First-principles data

carborundum (Imm2, orthorhombic) | PET-MAD-S 1.6 (machine-learned potential) | frequency of the lowest Γ-point optical mode (negative values denote imaginary frequencies): 284.0 cm-1
HfHg₃Ti₂ (P4/mmm, tetragonal) | GGA-PBEsol (remark: without LO-TO splitting) | highest-frequency Γ mode without LO–TO splitting: 200 cm-1
rutile germanium(IV) oxide | PBEsol on HSE06 bands with spin–orbit coupling | electron mobility (directional average, 300 K): 426.3 cm²/(V s) | in-plane (basal) electron mobility at 300 K: 376.3 cm²/(V s) | c-axis electron mobility at 300 K: 526.3 cm²/(V s)
Hf2Pt2GeSn (R3m) | WC | hole effective mass (harmonic mean over directions): 0.383 m_e
ZnSc2ZrN4 (I-4) | SevenNet-0+D3(BJ) (machine-learned potential) | formation energy from the elements: -1.33 eV atom⁻¹
Ta₃W₂ (C2/m, monoclinic) | GGA-PBEsol | θD from the mean sound velocity: 267.5 K [measured: Ta0.60W0.40 (alloy, A2 (bcc), Im-3m): Debye temperature 291 K (calorimetric, low-temperature limit)]
As₅BGa₄ (I4̄m2, tetragonal), uniaxial strain ε = +2% along [100] | GGA-PBEsol | frequency of the lowest Γ-point optical mode (negative values denote imaginary frequencies): 59.50 cm-1
CsRhTe₂ (R3̄m, rhombohedral) | GGA-PBEsol (remark: doubtful) | mean clamped-ion dielectric constant: 17.11 | orientationally averaged refractive index in the long-wavelength limit: 4.136
Ca2DyS3 (P-3m1) | GGA-PBEsol | net magnetization: 0.75 μ_B/atom
Ca₄KSb₃ (P4/mmm, tetragonal) | GGA-PBEsol | stiffness matrix element C11: 40.64 GPa | stiffness matrix element C12: 8.73 GPa | stiffness matrix element C13: 2.98 GPa | stiffness matrix element C33: 19.33 GPa | stiffness matrix element C44: -3.92 GPa
InMoO₄ (I4₁md, tetragonal) | GGA-PBEsol | net magnetization: 0.15 μ_B/atom
ditungsten nitride (Pnnm, orthorhombic) | GGA-PBEsol | resistivity ρ at 300 K: 31.0 μΩ-cm [measured: W2N (β, Fm-3m): resistivity 71 μΩ cm (298 K)]
BaH₈PdPtSr (Cm, monoclinic) | LDA (remark: doubtful: it includes the strain energy of another functional's geometry) | enthalpy of mixing ΔH_mix from the C2/m end members Ba₂PdPtH₈ and Sr₂PdPtH₈: 1.825 meV/atom
magnesium metasilicate (R32, rhombohedral) | r²SCAN | stiffness matrix element C13: 110.1 GPa | stiffness matrix element C33: 496.0 GPa | stiffness matrix element C44: 138.4 GPa | isotropic Poisson ratio (VRH): 0.246 | speed of sound (longitudinal, polycrystalline): 10.38 km s⁻¹ | vt (polycrystal): 6.024 km s⁻¹ [measured: MgSiO3 (bridgmanite, Pnma): transverse speed of sound 6.69 km/s; MgSiO3 (orthorhombic): Poisson's ratio 0.216 (single crystal, 298 K, Hill average from single-crystal elastic constants, Brillouin scattering); MgSiO3 (perovskite, Pnma): longitudinal speed of sound 10.86 km/s (298 K, ultrasonic)]
MgAgAs-type GePtTi, under uniaxial strain of +2% in the [111] direction, other dimensions fixed | AM05 | calculated minimum direct band gap: 1.679 eV
BeCN₂ (I4̄2d, tetragonal) | DD-RSH-CAM | calculated electronic band gap: 7.35 eV